First-principles data

DFT (PBEsol) predicts that orthorhombic Pb2TiSnO6 (Pmm2, orthorhombic) (+1.5% equibiaxial strain in (001)) has a directionally averaged hole effective mass (harmonic mean) of 0.599 m₀, a ΔE vs. the undeformed cell of 4.170 meV per atom and an average in-plane stress (σxx + σyy)/2 (tensile > 0) of 3.588 GPa.

optB88-vdW gives GeSiN2O (P21) (-1% uniaxial strain along [010]) a calculated VBM–CBM gap of 3.75 eV.

AM05 gives hcp cobalt a net magnetization of 1.54 Bohr magnetons per atom. Experiment gives it a saturation moment per atom of 1.7 μB (0 K).

DFT (PBEsol) predicts that orthorhombic manganese silicon nitride (Pna2_1, orthorhombic) (+1.2% equibiaxial strain in (001)) has a highest spin moment of any atom of 3.532 μB, a ΔE vs. the undeformed cell of 2.624 meV per atom and an average in-plane stress (σxx + σyy)/2 (tensile > 0) of 3.425 GPa.

PBEsol+D3(BJ)-ATM predicts that tetragonal zirconium germanate (I-4m2, tetragonal) (+4.5% equibiaxial strain in (110)) has a calculated Eg (direct) of 2.755 eV.

rSCAN gives rock-salt lithium chloride (Fm-3m, cubic) ([111] axis strained by +2%, remaining dimensions unchanged) a calculated VBM–CBM gap of 6.94 eV. Measurements on unstrained LiCl (rock salt, Fm-3m) find a band gap of 9.4 eV (mostly low-temperature values).

revTPSS gives MgZnW2O8 (P2) (remark: doubtful: it includes the strain energy of another functional's geometry) an E_f of -2.10 eV atom⁻¹.

optB88-vdW predicts that monoclinic TaNb5N6 (C2/m, monoclinic) (-1% equibiaxial strain in (001)) has a density of states within about 0.4 eV of the Fermi energy of 0.374 states/eV per atom.

DFT (PBE) predicts that orthorhombic CsCdF2I (Pmmm, orthorhombic) has a polycrystalline shear wave velocity of 1.496 km s⁻¹ and a θD from the mean sound velocity of 165.2 K.

DFT (PBE) predicts that monoclinic Cu2In2Se3S (C2, monoclinic) (uniaxial strain ∥ [010]: -0.8%) has a longest Cu bond length in the first coordination shell of 2.459 Å.

rVV10+U predicts that orthorhombic Bi2TiFeO6 (Amm2, orthorhombic) has a highest spin moment of any atom of 3.748 μB.

DFT (PBE) predicts that monoclinic Pt3NiSi4 (Pm, monoclinic) (-1% equibiaxial strain in (001)) has a cell volume per atom of 14.4 Å^3/atom.